First-principles data

Within TASK, O-deficient site (V_O) with added H close to the a-HfO₂/a-SiO₂ interface (z = 0.3 Å into amorphous HfO₂, with z = 0 at interface 1) (remark: one site in one model; the passivant doesn't stay bonded at the defect; includes a wider rearrangement of the stack; the same calculation in HSE06 missed its lab check) is found to have a (+3/+1) charge transition level above the VBM of amorphous HfO₂ of 2.05 eV.

V_O defect in the interface region of a-HfO₂ on a-Al₂O₃ (z = 0.3 Å into a-Al₂O₃ (z = 0 at interface 2), bonding neighbors: 1 Al, 2 Hf) was studied in HSE06 hybrid DFT (remark: one site in one model; a metastable level; this method missed its lab check), where its (+1/0) charge transition level above the VBM of amorphous HfO₂ equals 3.32 eV, its EC − Et (+1/0, a-HfO₂) equals 2.23 eV, its (+1/0) charge transition level above the VBM of amorphous Al₂O₃ equals 3.09 eV and its EC − Et (+1/0, a-Al₂O₃) equals 2.35 eV.